BiScRa2O6 in Fm-3m, no. 225 by DFT-PBEsol (remark: doubtful) -> m_h* (harmonic average over directions) 1.207 m_e
BiLiSr in P6_3/mmc, no. 194 by DFT-PBEsol -> m_h* (harmonic average over directions) 0.094 m_e, G_H 26.51 GPa, polycrystalline Young's modulus (Hill) 62.36 GPa, elastic constant C11 75.99 GPa, elastic constant C12 13.19 GPa
Al4PAs3 in P-4m2, no. 115 by MN15-L -> m_h* (harmonic average over directions) 0.368 m_e
calcium selenate (CaSeO4) in I-4, no. 82 by DFT-PBEsol (remark: doubtful) -> m_h* (harmonic average over directions) 7.018 m_e
Sc4S4TeSe in C2/m by DFT-PBEsol -> m_h* (harmonic average over directions) 0.284 m_e, G_H 33.88 GPa, polycrystalline Young's modulus (Hill) 84.56 GPa, Poisson's ratio from the Hill-averaged bulk and shear moduli 0.248, longitudinal sound velocity v_l (polycrystalline) 5.224 km/s
AlKH2 in Cmcm, no. 63 by LAK (remark: doubtful) -> m_h* (harmonic average over directions) 0.368 m_e
Li4CaN2 in I41/amd by PBEsol+D3 -> m_h* (harmonic average over directions) 3.304 m_e
HgLiKS2 in I-4m2, no. 119 by DFT (LDA) -> m_h* (harmonic average over directions) 0.323 m_e